{"compound": "Mg7Sn", "space_group": "P-6m2", "method": "HSE06", "remark": "doubtful", "electronic density of states near the Fermi level (within about 0.2 eV) [states/eV per atom]": 0.283}
{"compound": "ZrV2N", "space_group": "P4/nmm", "method": "r2SCAN+SOC", "volume [Å³/atom]": 13.0}
{"compound": "Cd3ZnSeTe3", "space_group": "P3m1", "method": "PET-OMat-S (machine-learned potential)", "volume [Å³/atom]": 33.0}
{"compound": "Ru7Pt", "space_group": "Fmm2", "system": "uniaxial [010] strain of -2%", "method": "PBEsol", "electronic density of states near the Fermi level (within about 0.2 eV) [states/eV per atom]": 0.836, "E(ε) − E(0) [meV atom⁻¹]": 10.87, "σ (uniaxial, tension positive) [GPa]": -12.68}
{"compound": "TiRhAgSn", "space_group": "F-43m", "method": "PBEsol", "formation energy per atom [eV/atom]": -0.36}
{"compound": "Ta4CrFe3", "space_group": "I4/mmm", "method": "r²SCAN", "remark": "doubtful: it includes the strain energy of another functional's geometry", "formation energy per atom [eV/atom]": 0.00}
{"compound": "CsLaS2", "space_group": "R-3m", "system": "+1.6% (11-20) biaxial strain", "method": "TASK", "remark": "doubtful", "hole conductivity effective mass (directional harmonic mean) [m0]": 1.012}
{"compound": "Ga2NSb", "space_group": "P3m1", "method": "r²SCAN", "volume [Å³/atom]": 19.1}
{"compound": "TaSiGe", "space_group": "P3112", "method": "HSE06", "volume [Å³/atom]": 15.2}
{"compound": "Na2SeS", "space_group": "P63mc", "method": "DSH", "theoretical minimum vertical band gap [eV]": 2.548}
{"compound": "Sc2GeO5", "space_group": "C2/c", "method": "HSE06", "electron effective mass m* [m0]": 0.68}
{"compound": "copper molybdate (CuMoO4)", "space_group": "Cmcm", "system": "uniaxial [100] strain of +2.4%", "method": "PBEsol+SOC", "magnetization M [μB/atom]": 0.17}
{"compound": "PdBiSn", "space_group": "R3m", "method": "revTPSS", "remark": "doubtful", "average Fermi velocity [10⁵ m/s]": 7.937}
{"compound": "C2I6Se", "space_group": "P21/m", "system": "external pressure of 3 GPa", "method": "r2SCAN+D3(BJ)", "theoretical minimum vertical band gap [eV]": 0.277}
{"compound": "AgSn2Se3", "space_group": "C2/c", "method": "MACE-MPA-0 (machine-learned potential)", "transverse sound velocity vt of the polycrystalline aggregate [km s⁻¹]": 1.708, "elastic Debye temperature θD [K]": 195.4}
{"compound": "Ir2GaB2", "space_group": "I4/mmm", "method": "PET-OMAD-S (machine-learned potential)", "stiffness matrix element C11 [GPa]": 215.1, "stiffness matrix element C12 [GPa]": 300.1, "stiffness matrix element C13 [GPa]": 212.1, "stiffness matrix element C33 [GPa]": 339.8, "stiffness matrix element C44 [GPa]": 117.8}
{"compound": "Cs4CdZnSi2", "space_group": "C2/m", "method": "revTPSS", "theoretical band gap Eg [eV]": 0.47}
{"compound": "TiMoSe4", "space_group": "Cmm2", "system": "on the lattice of WMoSe4", "method": "HSE06", "electronic density of states near the Fermi level (within about 0.2 eV) [states/eV per atom]": 0.256}
{"compound": "ZrAg3", "space_group": "Pm-3m", "method": "TM", "theoretical band gap Eg [eV]": 0.00}
{"compound": "MgCdHg2Se4", "space_group": "P3m1", "system": "-3% (0001) biaxial strain", "method": "SOGGA", "volume [Å³/atom]": 27.0}
{"compound": "CaTiSeO6", "space_group": "P-31m", "method": "MGGAC", "magnetization M [μB/atom]": 0.06}
{"compound": "Ga2S2Te", "space_group": "I41md", "system": "-1% (110) biaxial strain", "method": "AM05", "theoretical band gap Eg [eV]": 2.11}
{"compound": "RbGeBi", "space_group": "P63mc", "method": "PBEsol", "remark": "doubtful", "static k value": 22.3}
{"compound": "Cr2CdC", "space_group": "Cm", "system": "parallel spin alignment", "method": "PBEsol", "electronic density of states near the Fermi level (within about 0.4 eV) [states/eV per atom]": 0.883, "spin polarization ratio near the Fermi energy [%]": 1.58}
{"compound": "SnSi3", "space_group": "P-4m2", "method": "MACE-MPA-0 (machine-learned potential)", "modulus of rigidity (Hill average) [GPa]": 31.84, "Young's modulus E in the Hill approximation [GPa]": 83.55, "stiffness matrix element C11 [GPa]": 119.9, "stiffness matrix element C12 [GPa]": 41.74, "stiffness matrix element C13 [GPa]": 59.27, "stiffness matrix element C33 [GPa]": 107.0}
{"compound": "Cs2MgClI3", "space_group": "Immm", "method": "PBEsol", "remark": "doubtful", "hole conductivity effective mass (directional harmonic mean) [m0]": 3.733}
{"compound": "C9H5N", "space_group": "P-1", "system": "at 1 GPa", "method": "HSE06+D3(BJ)", "theoretical minimum vertical band gap [eV]": 3.817}
{"compound": "SrNiSO6", "space_group": "P312", "method": "revTPSS", "remark": "doubtful: it includes the strain energy of another functional's geometry", "formation energy per atom [eV/atom]": -1.38}
{"compound": "CrTiN2", "space_group": "Pm", "system": "at the lattice parameters of CrWN2", "method": "PBEsol", "mean distance to the closest neighbouring atom [Å]": 2.078, "average of the 6 shortest interatomic distances from the Ti site [Å]": 2.153}
{"compound": "CaZn2O3", "space_group": "I-4m2", "method": "PBEsol", "bulk modulus K [GPa]": 117}
{"compound": "C4H10Br2CuN10", "space_group": "P-1", "system": "external pressure of 8 GPa", "method": "r2SCAN+D3(BJ)", "remark": "without LO-TO splitting", "highest optical phonon frequency at Γ [cm⁻¹]": 3399}
{"compound": "Al3SbAs2", "space_group": "P-3m1", "system": "P-3m1 ordered phase, 17% dissimilar pairs", "method": "LDA", "remark": "doubtful: it includes the strain energy of another functional's geometry", "E − E(P-3m1 order, 33% unlike pairs) [meV atom⁻¹]": 6.743}